Computed values

| Compound | Case | Functional | Remark | Ru-C distance in the transition state (breaking bond) [Å] | Magnitude of the transition state's imaginary frequency (rigid slab) [cm-1] | Net Bader charge on the adsorbate in the transition state [e] | Zero-point correction to the forward barrier [eV] |
|---|---|---|---|---|---|---|---|
| reaction Ru(CH3C(CH)CHC(CH2)CH3)(dmpd)* → Ru(dmpd)* + CH3C(CH)CHC(CH2)CH3* on Ru(10-15) | dmpd: 2,4-dimethylpentadienyl | rev-vdW-DF2 | the barrier may be far too high, as the path may not begin at the reactant's lowest pose | 3.05 | 56 | -0.87 | -0.03 |
| reaction Ru(Me-amd)2(CO)2* → Ru(Me-amd)2(CO)* + CO* on Al-terminated RuAl(100) | Me-amd: N,N'-dimethylacetamidinate | rev-vdW-DF2 | DFT didn't follow the whole path | 2.81 | 41 | -2.50 | -0.02 |
| reaction Ru(tmm)(CO)* → Ru(tmm)* + CO* on Ru/Si-terminated CsCl-type RuSi(110) | tmm: trimethylenemethane | rev-vdW-DF2 | - | 2.53 | 82 | -0.37 | 0.04 |